{"compound": "amorphous InGaZnO4", "system": "O atom (bonded to 2 Ga and 1 Zn; 3.15 Å from the defect) at interstitial H (charge +1; as a hydroxyl; nearest metals Ga at 2.3 Å, Ga at 2.4 Å, Zn at 2.6 Å, Zn at 2.6 Å and Ga at 2.9 Å)", "method": "DFT (r2SCAN)", "remark": "not checked against measurements; a learned potential made the glass; without the cell's charged background, about 0.2 eV higher per unit of positive charge; with the core hole its sign may differ", "O 1s binding energy shift without final-state effects, relative to the O average in the defect-free film [eV]": -0.19, "initial-state O 1s core-level binding energy shift relative to the same atom in the defect-free structure [eV]": 0.24}
{"compound": "2H-aluminum nitride", "system": "phosphorus-on-aluminum substitution (P_{Al}), charge -1, spin 1/2, about Cs symmetry, nucleus: P with 2 N at 1.77 Å, part of the defect and with the most spin", "method": "PBEsol on HSE06 geometries", "remark": "this charge is never the stable one", "net spin within the atom's Voronoi cell [electrons]": 0.461}
{"compound": "the reaction RhCl(PF3)* → RhCl* + PF3* on Rh(111) precovered with 6.0 N per nm²", "system": "1.01 nm² cell", "method": "rev-vdW-DF2", "remark": "the layer has a lower arrangement that the search missed", "Rh-P separation at the saddle point for the dissociating bond [Å]": 2.38, "abs(ν_imag) at the TS, rigid slab [cm⁻¹]": 63, "net Bader charge of the adsorbate at the transition state [e]": 0.11, "change in forward activation energy on including zero-point energy [eV]": -0.02}
{"compound": "tantalum carbide", "space_group": "No. 225", "system": "bound B–vacancy pair, with the vacancy on the Ta site,, B in 3-fold C coordination", "method": "DFT (r2SCAN)", "shortest boron-carbon distance [Å]": 1.63, "B–vacancy distance (vacancy on the nearest ideal Ta site) [Å]": 1.06}